Calculated properties

Calculations on a Ga atom (bonded to 4 O; 2.86 Å from the defect) at interstitial H (charge -1; as a hydroxyl; nearest metals Ga at 2.3 Å, Ga at 2.5 Å, In at 2.7 Å, In at 2.9 Å and Ga at 2.9 Å) in amorphous InGaZnO4 (cooled at 3 K/ps) with HSE06 on r2SCAN geometries (remark: such values missed their lab check; a learned potential made the glass; it may ionize in a larger cell; metals trap two of the electrons, and in HSE06 such forms are almost never as stable as charge +1; includes a lasting rearrangement of the glass) yield a C_Q (e²qQ/h) of ⁷¹Ga of 22.4 MHz.
Calculations on a Ga atom (bonded to 4 O at 1.82 to 1.94 Å) in amorphous Ga2O3 (a-Ga2O3) (pristine, quenched model 1) with r2SCAN with semicore states (remark: such values missed their lab check; a learned potential made the glass) yield a C_Q (e²qQ/h) of ⁷¹Ga of 17.7 MHz.